a single Li atom on unsupported pristine trigonal-prismatic (1H) monolayer MoS2 at 6% equibiaxial tensile strain was studied in r2SCAN+rVV10 (remark: not checked against measurements; assumes that the spin changes freely), where its penetration barrier through the sheet from the landing site equals 3.00 eV.

isolated Re atom on defective free-standing ML 1H-MoSe2 (one V_Se, upper Se sublayer) was studied in RPBE on r2SCAN+rVV10 geometries (remark: not checked against measurements; the top is a crossing of two electronic states; from below, a trap on the path costs more to leave; assumes that the spin changes freely), where its crossing barrier from the upper face to the lower face, with the landed adatom as initial state equals 3.32 eV.

Within RPBE-D3(0) on r2SCAN+rVV10 geometries, single Br atom on free-standing 1L h-BN with a single B vacancy rimmed by 3 substitutional O atoms (remark: r2SCAN+rVV10 missed the one such barrier measured; bonds of the sheet break open; the atom probably desorbs more easily than it passes; partly strain, at r2SCAN+rVV10's lattice constant) is found to have a penetration barrier through the sheet from the landing site of 4.69 eV.

Within r2SCAN+rVV10, one Nb atom on a substrate-free GaSe single layer with an isolated Se vacancy in the uppermost Se plane (remark: not checked against measurements; a trap on the path costs more to leave; from below, a trap on the path costs more to leave; assumes that the spin changes freely; leaving the opening costs more; this method shows no barrier at that structure) is found to have an E_b(bottom→top) through the sheet, referenced to the landing site of -0.04 eV.

Within rev-vdW-DF2 on r2SCAN+rVV10 geometries, Cd adatom on a free-standing 1T-TiS2 monolayer containing a single top-layer S vacancy (remark: not checked against measurements) is found to have a crossing barrier from the upper face to the lower face, with the landed adatom as initial state of 2.22 eV and an E_b(bottom→top) through the sheet, referenced to the landing site of 1.44 eV.

Within r2SCAN+rVV10, single Sr atom on freestanding pristine monolayer 1T-HfS2 (remark: not checked against measurements; may not be converged; assumes that the spin changes freely) is found to have a penetration barrier through the sheet from the landing site of 6.22 eV.

one Re atom on free-standing monolayer 1H-WSe2 with O in place of one Se of the upper face was studied in RPBE on r2SCAN+rVV10 geometries (remark: not checked against measurements; a trap on the path costs more to leave; leaving the opening costs more), where its crossing barrier from the upper face to the lower face, with the landed adatom as initial state equals 0.38 eV and its E_b(bottom→top) through the sheet, referenced to the landing site equals 1.57 eV.

F/1H-WS2 (one F atom, free-standing monolayer, one top-side V_S) was studied in HSE06-D3(BJ) on r2SCAN+rVV10 geometries (remark: r2SCAN+rVV10 missed the one such barrier measured; bonds of the sheet break open; the atom probably desorbs more easily than it passes; partly strain, at r2SCAN+rVV10's lattice constant), where its above-to-below crossing barrier from the landing site equals 6.42 eV and its penetration barrier from the lower side, relative to the initially adsorbed state equals 3.95 eV.

Within RPBE-D3(0) on r2SCAN+rVV10 geometries, one S atom on free-standing monolayer 1H-WSe2 with one Se vacancy in the upper face (remark: r2SCAN+rVV10 missed the one such barrier measured; bonds of the sheet break open; the atom probably desorbs more easily than it passes; partly strain, at r2SCAN+rVV10's lattice constant) is found to have an above-to-below crossing barrier from the landing site of 6.70 eV and a penetration barrier from the lower side, relative to the initially adsorbed state of 2.33 eV.

a lone In atom on free-standing graphene with a single C vacancy, strained by +2% biaxially was studied in rev-vdW-DF2 on r2SCAN+rVV10 geometries (remark: not checked against measurements; assumes that the spin changes freely), where its penetration barrier through the sheet from the landing site equals 3.02 eV.

Within RPBE on r2SCAN+rVV10 geometries, one V atom on suspended single-layer 1H-WS2 with one O substituting for S on the upper side (remark: not checked against measurements; assumes that the spin changes freely) is found to have a crossing barrier from the upper face to the lower face, with the landed adatom as initial state of 3.34 eV and an E_b(bottom→top) through the sheet, referenced to the landing site of 3.34 eV.

Within r2SCAN+rVV10, one Br atom on free-standing pristine monolayer 1H-WS2 (remark: r2SCAN+rVV10 missed the one such barrier measured; bonds of the sheet break open; new bonds form within the sheet; the atom probably desorbs more easily than it passes) is found to have a penetration barrier through the sheet from the landing site of 9.84 eV.

Within RPBE on r2SCAN+rVV10 geometries, one Sr atom on free-standing monolayer 1H-WS2 with a vacancy of one W and three of its S neighbours (cut from the upper face) (remark: not checked against measurements; leaving the opening costs more) is found to have a crossing barrier from the upper face to the lower face, with the landed adatom as initial state of 2.01 eV and an E_b(bottom→top) through the sheet, referenced to the landing site of 2.04 eV.

single Pb atom on freestanding 1H-MoS2 monolayer with two adjacent S column vacancies (four S atoms missing) was studied in rev-vdW-DF2 on r2SCAN+rVV10 geometries (remark: not checked against measurements), where its penetration barrier through the sheet from the landing site equals 3.48 eV.

a single Sr adatom on freestanding 1H-MoS2 monolayer with a vertical O_S + O_S substitutional pair was studied in r2SCAN+rVV10 (remark: not checked against measurements; may not be converged; assumes that the spin changes freely), where its penetration barrier through the sheet from the landing site equals 7.36 eV.

one Se atom on free-standing 1H-MoS2 monolayer containing one O_S substitution in the upper S sublayer was studied in RPBE-D3(0) on r2SCAN+rVV10 geometries (remark: r2SCAN+rVV10 missed the one such barrier measured; bonds of the sheet break open; new bonds form within the sheet; the atom probably desorbs more easily than it passes; partly strain, at r2SCAN+rVV10's lattice constant), where its above-to-below crossing barrier from the landing site equals 7.43 eV and its penetration barrier from the lower side, relative to the initially adsorbed state equals 7.42 eV.

Ca adatom on a free-standing 1T-HfSe2 monolayer with a nearest-neighbour Se divacancy across the layer, one vacancy in the top and one in the bottom face was studied in HSE06+rVV10 on r2SCAN+rVV10 geometries (remark: not checked against measurements; may not be converged; the empty opening is metastable; assumes that the spin changes freely), where its penetration barrier through the sheet from the landing site equals 1.61 eV.

Within HSE06+rVV10 on r2SCAN+rVV10 geometries, one Cd atom on free-standing monolayer GaS with one S vacancy in the upper face (remark: not checked against measurements) is found to have a crossing barrier from the upper face to the lower face, with the landed adatom as initial state of 2.09 eV and an E_b(bottom→top) through the sheet, referenced to the landing site of 1.93 eV.

Nb adatom on a free-standing 1T-PtSe2 monolayer with a nearest-neighbour Se divacancy across the layer, one vacancy in the top and one in the bottom face was studied in r2SCAN+rVV10 (remark: not checked against measurements; may not be converged; a trap on the path costs more to leave), where its penetration barrier through the sheet from the landing site equals 0.97 eV.

single Mn atom on freestanding 1H-MoSe2 monolayer with two adjacent Se column vacancies (four Se atoms missing) was studied in rev-vdW-DF2 on r2SCAN+rVV10 geometries (remark: not checked against measurements; the path didn't fully converge; a trap on the path costs more to leave; assumes that the spin changes freely; leaving the opening costs more), where its penetration barrier through the sheet from the landing site equals 0.37 eV.

Within RPBE-D3(0) on r2SCAN+rVV10 geometries, one P atom on free-standing pristine monolayer 1H-MoS2 (remark: r2SCAN+rVV10 missed the one such barrier measured; the atom probably desorbs more easily than it passes; partly strain, at r2SCAN+rVV10's lattice constant) is found to have a penetration barrier through the sheet from the landing site of 3.27 eV.

one Cd atom on suspended single-layer 1H-MoTe2 with one O substituting for Te on the upper side was studied in r2SCAN+rVV10 (remark: not checked against measurements), where its crossing barrier from the upper face to the lower face, with the landed adatom as initial state equals 3.12 eV and its E_b(bottom→top) through the sheet, referenced to the landing site equals 2.74 eV.

Within RPBE on r2SCAN+rVV10 geometries, single Pb atom on suspended graphene with a hexavacancy (one C6 ring missing) whose 6 rim atoms are each saturated with one F (remark: not checked against measurements; a trap on the path costs more to leave) is found to have a penetration barrier through the sheet from the landing site of 0.78 eV.

Within RPBE-D3(0) on r2SCAN+rVV10 geometries, P/1H-WS2 (one P atom, free-standing monolayer, one top-side V_S) (remark: r2SCAN+rVV10 missed the one such barrier measured; bonds of the sheet break open; new bonds form within the sheet; a lower path may be missing; the atom probably desorbs more easily than it passes; partly strain, at r2SCAN+rVV10's lattice constant) is found to have an above-to-below crossing barrier from the landing site of 6.60 eV and a penetration barrier from the lower side, relative to the initially adsorbed state of 3.04 eV.